When Sr<sub>5</sub>Ta<sub>4</sub>O<sub>15</sub> [P-3m1, No. 164] is calculated with HSE06, the V/N is 13.4 Å^3/atom.

When Na2SnI3Cl [Amm2] is calculated with PET-OMat-S (machine-learned potential), the V/N is 37.4 Å^3/atom.

When Y<sub>3</sub>RhPd<sub>2</sub>InSn<sub>2</sub> [Amm2, No. 38] is calculated with SevenNet-0 (machine-learned potential) (remark: doubtful: it relaxed to a cell whose proportions differ from the given one's by over 8%), the V/N is 22.0 Å^3/atom.

When Li2Cu2TiS4 [I-42m] is calculated with r2SCAN+rVV10, the V/N is 18.6 Å^3/atom.